DFT results

Compound	Symmetry	System	Method	Remark	Isotropic ²⁹Si hyperfine coupling a [MHz]	Axial ²⁹Si hyperfine coupling b (A∥ = a + 2b) [MHz]
4H-SiC	-	Cr$_\text{Si}$, 4H polytype, charge +1, spin 1/2, on the hexagonal site of Si, about C1 symmetry, nucleus: Si with 4 C at 1.88 to 1.91 Å, 3.1 Å from the atom with the most spin, mean of 3 alike	HSE06	the isotropic part lacks core polarization	-17.3	-1.16
diamond cubic Si	-	(B$_\text{Si}$ + N$_\text{Si}$) complex, charge -1, spin 1/2, about C3v symmetry, nucleus: Si with 4 Si at 2.36 to 2.39 Å, 8.16 Å from the atom with the most spin, mean of 6 alike	PBEsol on HSE06 geometries	sensitive to the k-mesh; rough, as it's sensitive to the k-mesh; the isotropic part lacks core polarization	-10.8	-0.21
α-quartz SiO$_{2}$	P3$_{2}$21	(As$_\text{Si}$ + As$_\text{Si}$) complex, charge +1, spin 1/2, about C1 symmetry, nucleus: Si with 4 O at 1.61 to 1.64 Å, 3.19 Å from the atom with the most spin	PBEsol on HSE06 geometries	this charge is never the stable one; the isotropic part lacks core polarization	-33.6	-2.21
β-Si$_{3}$N$_{4}$	-	(Si$_\text{N}$ + v$_\text{N}$) complex, charge +1, spin 1/2, on the N site with 3 Si at a mean 1.73 Å and the N site with 3 Si at a mean 1.74 Å, about C1 symmetry, nucleus: Si with 3 N at 1.73 to 1.74 Å, 3.02 Å from the atom with the most spin	r2SCAN on HSE06 geometries	the isotropic part lacks core polarization	-311	-24.1